Crystal; System; Method; Remark; Difference of the Hf 4f binding energy from that of gaseous HfF4 (the solid's counted from the Fermi level, and the gas's from the vacuum level) [eV]
HfO2 (amorphous) between the (111) faces of two platinum electrodes; "Hf atom (bonded to 6 O at 2.05 to 2.44 Å and 2 Pt at 2.99 to 3.43 Å; 3.0 Å into the amorphous HfO2 from the electrode's outer plane) in a stack"; PBEsol ΔSCF on r2SCAN geometries; "atoms' shifts narrowly missed their lab check; one small model of the interface; the stack has a lower, rebuilt form; the oxide's binding energies are probably too high"; -9.26